Calculated properties

Formula	Functional	Remark	Result
IrGe(011) (Pnma)/Rh2O3(010) (Pbcn) Schottky contact	r2SCAN+rVV10 with HSE06 band edges	this method failed a lab check: a barrier's change between two metals on one substrate	electron barrier 1.25 eV; hole barrier 1.31 eV
YGa2 contact to ZnSe(001)	r2SCAN with HSE06 band edges	this method failed its lab check	electron barrier 0.71 eV; hole barrier 1.58 eV
TaPd2 contact to SiGe(110)	r2SCAN with HSE06 band edges	this method failed its lab check	electron barrier 0.75 eV; hole barrier 0.29 eV
P42/mnm TaO2(100) on Fm-3m Mg2Sn(111)	r2SCAN+rVV10 with HSE06 band edges	this method failed a lab check: a barrier's change between two metals on one substrate	electron barrier 0.39 eV; hole barrier -0.35 eV
PrB6(111) (Pm-3m)/InN(10-10) (P63mc) Schottky contact	r2SCAN+rVV10 with HSE06 band edges	this method failed a lab check: a barrier's change between two metals on one substrate; 4f levels left out	electron barrier -0.85 eV; hole barrier 1.54 eV
MoB contact to AlN(10-10)	r2SCAN with HSE06 band edges	this method failed its lab check	electron barrier 2.75 eV; hole barrier 2.86 eV
NbSb2(001) (C2/m)/ThO2(111) (Fm-3m) Schottky contact	r2SCAN+rVV10 with HSE06 band edges	this method failed a lab check: a barrier's change between two metals on one substrate	electron barrier 1.85 eV; hole barrier 4.18 eV
Mo3Te4(10-11) (R-3)/BAs(110) (F-43m) Schottky contact	r2SCAN+rVV10 with HSE06 band edges	this method failed a lab check: a barrier's change between two metals on one substrate	electron barrier 1.21 eV; hole barrier 0.55 eV
Y2SiO5(001) covered by Au(111)	r2SCAN+rVV10 with HSE06 band edges	-	electron barrier 4.24 eV
a-Zn0.9Si0.1O1.1–4H-SiC interface	r2SCAN with hybrid band edges	a learned potential made the glass; this method failed a lab check: barrier for electrons	electron barrier -1.392 eV
Sc5Sn3 contact to 4H-SiC(0001)	r2SCAN with HSE06 band edges	this method failed its lab check	electron barrier 1.20 eV; hole barrier 1.93 eV
Hf5Si3 contact to Si(001), with segregated Ga	r2SCAN with HSE06 band edges	this method failed its lab check	electron barrier 0.33 eV; hole barrier 0.78 eV